Q: What does DFT (r2SCAN) give for a Zn atom (bonded to 4 O at 1.90 to 2.10 Å) (the higher in coupling of 2 such) in amorphous In-Ga-Zn oxide (In:Ga:Zn = 1:1:4) (defect-free, quenched sample 2) (remark: such values missed their lab check; a learned potential made the glass)?
A: The electric quadrupole interaction constant C_Q(⁶⁷Zn) is 29.7 MHz and the EFG tensor asymmetry is 0.30.

Task: estimate the ωB97M-V/SMD//B3LYP-D4 with no outer waters result for the aqueous conversion of [Ga(CH3N5)2(OH)2(H2O)2]⁺ (octahedral, singlet, ligand bound by 2 ring N, protonated at ring N ×2) to [Ga(CH3N5)2(OH)2]⁺ (tetrahedral, singlet, ligand bound by 2 ring N, protonated at ring N ×2) (balanced by liquid water; ligand, in any protonation state: 5-aminotetrazolate) (remark: not checked against measurements).
Answer: standard free energy change ΔG° at 25 °C -3.9 kJ mol⁻¹

Q: What does optB88-vdW//rev-vdW-DF2 give for an adsorbed layer of N,N'-dimethylacetamidinate (Me-amd) ligands on ruthenium (10-15) (1.69 nm² cell, Me-amd: N,N'-dimethylacetamidinate) (remark: not checked against measurements)?
A: The mean formation energy per adsorbate at 4.1 per nm², referenced to CH4(g), NH3(g) and H2(g) is 2.90 eV.

Task: estimate the r2SCAN+rVV10 result for the Ta(Al) defect in ordered In0.75Al0.25As (space group P-43m, no. 215) (ordered alloy) (remark: the spin is unsure).
Answer: number of unpaired electrons (q = +2) 0.0, number of unpaired electrons (q = +1) 1, number of unpaired electrons (q = 0) 2, μ_Ta in the PAW sphere at defect charge state q = +1 0.62 μB and μ_Ta in the PAW sphere at defect charge state q = 0 1.15 μB

Task: estimate the rev-vdW-DF2 result for CH2N(CH2)CH2C(CH2)O adsorbed on Cu(111).
Answer: shortest O–Cu bond length between adsorbate and surface 2.03 Å, shortest C–Cu bond length between adsorbate and surface 2.14 Å, maximum C-C bond length within the adsorbate 1.50 Å, C–O bond length in the adsorbate 1.35 Å and length of the longest C-N bond within the adsorbed species 1.48 Å

Q: What does PBEsol ΔSCF on r2SCAN+rVV10 geometries give for an O atom (in C5H2F6O2; bonded to C, and to Si of the surface; accepting an H bond from O) of reacted hexafluoroacetylacetone (enol) (turned into C6H5F6O2 (with CH3 from the slab, on Si)) on non-crystalline SiO2 carrying 4.1 Si-CH3 terminations per nm² of surface (surface coverage 0.69 nm⁻²) (remark: its lab check passed, but had no case like this; one small patch, and a learned potential made the glass; other products may be lower)?
A: The binding energy Eb of the oxygen 1s level with respect to the vacuum level of the surface without adsorbates (calibrated to one measured line) is 537.78 eV and the EB(O 1s) − EB(substrate O 1s) is 0.47 eV.

Q: What does rev-vdW-DF2 give for the reaction Mo(C2H4)F4* → MoF4* + C2H4* on Mo(110) (remark: this method puts whole depositions too far uphill)?
A: The ΔE of reaction with adsorbates at infinite separation is -0.48 eV.

Q: What does PBEsol on HSE06 geometries give for the Al(Zn)–V(Zn) pair in zinc oxide (charge +1, spin 1, about Cs symmetry, nucleus: Zn with 4 O at 1.93 to 2.01 Å, 2.01 Å from the atom with the most spin, mean of 2 alike)?
A: The eQV_zz/h (⁶⁷Zn) is 8.49 MHz and the Voronoi spin population of the atom is 0.020 electrons.